formula	space group	case	functional	remark	result
methylated amorphous SiO2 with 2.8 Si-CH3/nm² and 1.4 OH/nm² (model of SiOCH)	-	reaction O-H* + Ru(tmm)(CO)3 → O-Ru(CO)3(tmm·H)* (Ru(tmm)(CO)3 = tricarbonyl(trimethylenemethane)ruthenium) at a full inhibitor layer of butyltrihydroxysilane (bound by Si(nBu)(OH)3 → SiC4H11O3* + H*; 2.8 per nm²), A = 1.45 nm², P = 10 Pa	transition-state theory on optB88-vdW//r2SCAN+rVV10	not checked against measurements; from a constrained structure, not a true saddle; one patch of a glass that a learned potential made; the product can fall back, so it assumes a further step that takes 1 s; the slab may have a lower form; the true top may be higher; with estimated vibrations	log10 of net reaction events per site per second at 150 °C, disregarding competing reactions -22.5; log10 of net reaction events per site per second at 250 °C, disregarding competing reactions -20.9; log10 of net reaction events per site per second at 350 °C, disregarding competing reactions -19.7
monoclinic HfO2	P21/c	C on O's site next to Sr on Hf's site, charge +4, at a 3-fold site of O, C1 symmetry, local vibrational mode: the 3rd highest of 4, mostly of atoms other than the defect's C	PBEsol at r2SCAN's lattice	its lab check passed, but had no case like this	harmonic frequency 1065 cm-1
antipolar orthorhombic Pbca Hf0.5Zr0.5O2 with cation fractions of 12.5% aluminum and 12.5% niobium	-	zero stress, one Hf12Zr12Al4Nb4O64 special quasirandom structure (SQS)	PBEsol	not checked against measurements	shortest edge length of the pseudo-cubic unit cell 4.939 angstrom; intermediate pseudocubic lattice constant 5.013 angstrom; longest pseudocubic lattice parameter 5.173 angstrom
atomistic model 2 of SiO2 on the (001) surface of silicon	-	Si atom (bonded to 3 O at 1.64 to 1.65 Å and 1 Si at 2.49 Å; 1.4 Å from the defect's centre; 4.1 Å into the amorphous SiO2 from the interface) at an O vacancy (charge 0; 5.2 Å into the amorphous SiO2 from the interface) in a stack	HSE06 ΔSCF	atoms' shifts narrowly missed their lab check; one small model of the interface; the frozen core made Si's shifts 12% too large in test molecules	Si 2p CLS vs. the same atom with the defect absent -0.64 eV
an isolated pair of neutral O and La atoms	-	lowest electronic state found, relative to the separate atoms	scalar-relativistic Hartree-Fock	not checked against measurements	E_int at R = 0.6 Å 500.7 eV; E_int at R = 0.7 Å 307.8 eV; E_int at R = 0.8 Å 189.4 eV; E_int at R = 0.9 Å 112.2 eV; E_int at R = 1 Å 63.51 eV; E_int at R = 1.1 Å 34.50 eV
adsorbed Ir monomer on compressively strained Cu(100) (3%, biaxial)	-	-	transition-state theory on RPBE with r2SCAN+rVV10's prefactor	not checked against measurements	site-to-site jump frequency per path along the easiest direction at 25 °C 3.2e-05 s⁻¹; site-to-site jump frequency per path along the easiest direction at 100 °C 0.083 s⁻¹; site-to-site jump frequency per path along the easiest direction at 250 °C 640 s⁻¹; site-to-site jump frequency per path along the easiest direction at 400 °C 91000 s⁻¹
Rh(C2H4)2Cp adsorbed on Si-terminated MnP-type RhSi(011) (axes b < a < c)	-	-	rev-vdW-DF2	-	d_min(Rh–Si), adsorbate Rh to surface Si 3.00 angstrom; max. Rh-C bond length (adsorbate) 2.29 angstrom; d_max(C-C) within the adsorbate 1.44 angstrom
zirconium ruthenium phosphide	No. 62	structure optimized with r2SCAN, axes chosen so that c > a > b	r2SCAN	-	a-axis ρ₀λ figure of merit in the constant-mean-free-path approximation 21.2 ×10⁻¹⁶ Ω m²; ρλ along the b axis at constant λ 18.0 ×10⁻¹⁶ Ω m²; (ρ₀λ)_c, constant mean free path 14.1 ×10⁻¹⁶ Ω m²; ρλ product (constant mean free path, from the direction-averaged conductivity) 17.3 ×10⁻¹⁶ Ω m²
clean ruthenium (0001) surface	-	reaction AlCl3 → AlCl2* + Cl*, slab cell with a surface area of 1.01 nm²	rev-vdW-DF2//r2SCAN+rVV10	not checked against measurements	energy of the adsorbed products relative to the separated reactants -2.56 eV
silicon	-	C-vacancy complex, charge +1, C3v symmetry, atom: the defect's C, with 3 Si as neighbours	r2SCAN	-	largest eigenvalue of the on-site force-constant matrix (all other atoms held fixed) 19.0 eV/Å²; second-largest eigenvalue of the single-atom Hessian (all other atoms frozen) 18.9 eV/Å²; lowest eigenvalue of the single-atom Hessian (all other atoms frozen) 5.73 eV/Å²
interstitial Ga in 42% H a-SiC:H	-	total charge 0, sample mean over the set of cells	PBEsol on r2SCAN geometries	not checked against measurements; the glass is a bond-switching model; charge or spin leaves the guest in some cells	barrier to diffuse 10 Å from its lowest-energy site 1.95 eV
aqueous ligand substitution [TeO(OH)5]⁻ + C3H4O4 → [Te(C3H2O4)(OH)5]⁻ + H2O	-	ligand, in any protonation state: malonate	PBE0-D3(BJ)/SMD//B3LYP-D4 with 12 explicit outer waters	not checked against measurements, and ωB97M-V/SMD's mean absolute error on binding constants is 1.8 log units	log K_eq at 25 °C 0.1